Simulation summary

Formula; Case; Method; Remark; Final-state (screening) contribution to the Zn 2p3/2 binding energy shift from the substrate line [eV]
(0001)-oriented wurtzite-phase ZnO, surface-hydroxylated to 5.6 bridging OH groups/nm²; "surface Zn atom (bonded to 4 O; 1.3 Å below the adsorbate-free surface's top heavy atom; one of 4 alike) beside reacted GaEt3 (split into C4H10Ga (on O) and C2H5 (on Zn)), adsorbate coverage of 0.92 per nm²"; r2SCAN ΔSCF on r2SCAN+rVV10 geometries; "its lab check passed, but had no case like this; the slab has an unscreened polarization field; other products may be lower"; 0.18